Zr4NiPd3Sb4 in No. 42 / rev-vdW-DF2 / E_f -0.49 eV atom⁻¹
MgPb3S3Se in Pmmm / PBEsol / E_f -0.70 eV atom⁻¹
EuSe2 in No. 71 / OFR2 (remark: doubtful: it includes the strain energy of another functional's geometry) / E_f -1.45 eV atom⁻¹
BaRh3Ge2 in No. 191 / HSE06 (remark: doubtful: it includes the strain energy of another functional's geometry) / E_f -0.87 eV atom⁻¹
CsGdTe2 in No. 194 / PBEsol / E_f -1.40 eV atom⁻¹
PtVMoS6 in Cm / OFR2 (remark: doubtful: it includes the strain energy of another functional's geometry) / E_f -0.73 eV atom⁻¹
SnSe in Pm-3m / optPBE-vdW / E_f -0.21 eV atom⁻¹ [experimental value: SnSe (Pnma): formation enthalpy = -21.5 kcal/mol (298 K)]
MgCdZnHgTe4 in Pmm2 / PBEsol+D3(BJ) / E_f -0.26 eV atom⁻¹
LiNbO3-type ZnGeO3 in No. 161 / HSE06 (remark: doubtful: it includes the strain energy of another functional's geometry) / E_f -1.61 eV atom⁻¹
TiNi2Pd in P4/mmm / r2SCAN / E_f -0.48 eV atom⁻¹
Ba2CoNiN2 in No. 47 / HSE06 (remark: doubtful) / E_f -0.49 eV atom⁻¹
Ti8Ir in No. 139 / r2SCAN / E_f -0.20 eV atom⁻¹
MoSTe in No. 166 / rev-vdW-DF2 / E_f -0.43 eV atom⁻¹
beta-HgS / WC / E_f -0.20 eV atom⁻¹ [experimental value: formation enthalpy = -53.6 kJ/mol (metacinnabar, 298 K)]
La3Mg5ScGa6 in No. 22 / PBEsol / E_f -0.46 eV atom⁻¹
wolframite-type ScNbO4 in P2/c / PBEsol / E_f -3.20 eV atom⁻¹
SrAg5 in No. 216 / PET-OMat-S (machine-learned potential) / E_f -0.16 eV atom⁻¹
V5Pt3 in No. 115 / PET-MAD-S 1.6 (machine-learned potential) / E_f -0.49 eV atom⁻¹
Li2InScSSe3 in No. 1 / PET-OMat-S (machine-learned potential) / E_f -1.18 eV atom⁻¹
MoSn3Se8 in No. 164 / HSE06 (remark: doubtful: it includes the strain energy of another functional's geometry) / E_f -0.30 eV atom⁻¹
K2CuAuCl6 in No. 139 / AM05 (remark: doubtful: it includes the strain energy of another functional's geometry) / E_f -1.01 eV atom⁻¹
PbHg3Te4 in Amm2, Imm2 order / PBEsol (remark: doubtful: a label or description may not fit the structure that was computed) / E_f -0.09 eV atom⁻¹
SrMoSe4 in I41/amd / PBEsol / E_f -0.73 eV atom⁻¹
MoTi5ZrN7 in No. 160 / PBEsol / E_f -1.67 eV atom⁻¹